DFT results

crystal & space group & functional & calculated E$_{gap}$ [eV] \\
\hline
Au$_{2}$K$_{2}$NpSe$_{4}$ & C2/m, monoclinic & HSE06 & 1.06 \\
Ti3Pd4P4 & Pm & HSE06 & 0.00 \\
Bi$_{2}$Ca$_{3}$Pd$_{4}$ & C2/m, monoclinic & HSE06 & 0.00 \\
C$_{11}$H$_{8}$IN$_{3}$O$_{2}$ & P$\bar{1}$, triclinic & HSE06 & 3.46 \\
O$_{12}$Sb$_{2}$Zn$_{7}$ & C2/c, monoclinic & HSE06 & 2.61 \\
Eu(CH$_{3}$ON)$_{2}$(HCO$_{2}$)$_{3}$ & C2, monoclinic & HSE06 & 3.16 \\
LaEuCuO4 & I4mm & r2SCAN+U & 0.54 \\
Ag$_{6}$CuF$_{8}$ & C2/m, monoclinic & HSE06 & 2.04 \\
SrCa4Zn5 & P4/mmm & r²SCAN & 0.00 \\
Ga$_{4}$NiRuY$_{2}$ & Amm2, orthorhombic & r²SCAN & 0.00 \\
Ga$_{6}$Hf$_{2}$Mn & C2/m, monoclinic & r²SCAN & 0.00 \\
IO$_{6}$Sb$_{4}$ & C2/m, monoclinic & HSE06 & 0.00 \\
fergusonite-type EuO$_{4}$Ta & - & HSE06 & 3.39 \\
Ag$_{2}$Br$_{3}$ClCs$_{6}$ & C2/m, monoclinic & HSE06 & 2.37 \\
Cu$_{2}$S$_{2}$Sr & I4$_{1}$/amd, tetragonal & HSE06 & 3.07 \\
olivine-type Mn$_{2}$S$_{4}$Si & - & HSE06 & 2.52 \\